Computed values

Mn2CoGe in Imm2, (100) surface / r²SCAN / vacuum work function 3.89 eV
V3Ta2C4 in C2/m, Si in an interstitial position / r²SCAN / binding energy of a single interstitial Si atom -4.21 eV / partial atomic volume of a single added Si atom 18.9 Å³ / change in total cell magnetisation on addition of one silicon atom 0.00 Bohr magnetons
TaSr2Na3O6 in C2/m / r²SCAN / V/N 14.3 Å3/atom
Zn3K2Te4 in Ibam / r²SCAN+rVV10 / total magnetic moment per atom 0.00 μB per atom
Zr2O in P312 / r²SCAN+rVV10 / crystal elongation from the Wulff construction 1 / equilibrium morphology flatness 1.046 / largest {hkl} Wulff area fraction 37 % / weighted surface energy of the Wulff shape 2.01 J/m² / formation energy of a 5 nm nanoparticle -1.753 eV per atom / degree of sphericity of the equilibrium crystal habit 0.95
ScInTe3 in Cmc21 / rev-vdW-DF2 / formation energy -0.74 eV per atom
Hf5Zn3 in P4/mmm / r²SCAN / B0 120 GPa
GaHg2CuSe4 in I-42m / r²SCAN / formation energy -0.40 eV per atom